Computed values

RPBE gives boundary diffusion of Sc in hcp Ru along the (11-21)[1-100] symmetric tilt boundary (remark: the same calculation in r2SCAN missed its lab check) a substitutional Sc energy relative to the most stable Sc site there of 0.00 eV and an energy of the Sc–vacancy complex on Ru sites above the most stable Sc configuration there of 1.23 eV.